AM05 predicts that MgLu$_{2}$O$_{4}$ [Cmce] (remark: doubtful) has a hole effective mass (harmonic mean over directions) of 2.034 mₑ.